First-principles data

We ran r²SCAN on Ba3InN in P4/mbm and found that its density ρ is 5.12 g cm⁻³, its signed distance to the hull of all other phases (positive above) is 84 meV per atom, its cohesive energy per atom is 3.18 eV/atom and its DOS(EF) is 0.49 per eV per atom.
When hexagonal YGaO3 in P63cm, No. 185 is calculated with a fit to the RPA's screening (on r²SCAN's bands), the screening parameter μ is 1.43 Å⁻¹.
When Ti2SiO6 in P-31m is calculated with B3LYP, the high-frequency relative permittivity is 5.53, the frequency of the lowest Γ-point optical mode is -137 1/cm and the maximum phonon frequency ω_max at Γ (with NAC) is 815 1/cm.
Experimentally, Sr3In2P4 (Pnnm) has a density of 4.28 g/cm³ (orthorhombic, X-ray density). When Sr3In2P4 in Pnnm, No. 58 is calculated with r²SCAN, the density ρ is 4.20 g cm⁻³, the signed distance to the hull of all other phases (positive above) is -14 meV per atom and the cohesive energy per atom is 3.66 eV/atom.
We ran Boltzmann equation in r²SCAN, with Bi's mass set to 88.9 on monoclinic bismuth scandate (temperature: 300, mass of: Bi, mass: 88.9) and found that its share of κ_lat due to interband phonon tunnelling at 300 K (r2SCAN, Boltzmann equation, mass substitution on one element) is 18.01 %, its four-phonon scattering fraction for heat-carrying modes at 300 K from the Boltzmann transport equation with r2SCAN and an altered atomic mass for one element is 14.1 %, its phonon MFP at 50% κL accumulation at 300 K from the r2SCAN BTE with the atomic mass of one element modified is 18.4 nm, its lattice thermal conductivity along the a axis at 300 K from the Boltzmann transport equation in r2SCAN with the atomic mass of one element changed is 3.27 W/(m K), its κl,b (300 K, BTE, r2SCAN, mass substitution on one element) is 2.81 W/(m K) and its phonon thermal conductivity in the c direction at 300 K from the BTE with r2SCAN force constants and one element assigned a different mass is 2.81 W/(m K).
We ran r²SCAN, for the best-conducting or the mean polarisation on CaBe2Ge2-type SrPd2Sb2 (remark: above a zero of ε1 at 2.50 eV that is too damped to count) and found that its first plasmon energy Ep (best-conducting or mean polarisation) is 13.43 eV.
When TaNb3In2C2 in P3m1, No. 156 is calculated with r²SCAN, the compression modulus is 173 GPa.
We ran Boltzmann equation in r²SCAN+rVV10, with Cd's mass set to 24.3 on MgCdZn2Te4 in I-42m, No. 121 (temperature: 300, mass of: Cd, mass: 24.3) and found that its κl,avg (300 K, BTE, r2SCAN, mass of one element modified) is 9.60 W/(m K), its lattice thermal conductivity along the most conductive direction at 300 K (BTE, r2SCAN, atomic mass of one element changed) is 10.01 W/(m K), its lattice thermal conductivity along the least conductive direction at 300 K (BTE, r2SCAN, one element's atomic mass modified) is 8.77 W/(m K), its r2SCAN-BTE phonon thermal conductivity anisotropy factor (highest/lowest direction) at 300 K after changing the atomic mass of one element is 1.14, its direction-averaged κL at 300 K without isotope scattering (r2SCAN phonon BTE, modified atomic mass for one element) is 9.87 W/(m K) and its mean relative phonon linewidth at 300 K (BTE, r2SCAN, one element's mass changed) is 1.07 %.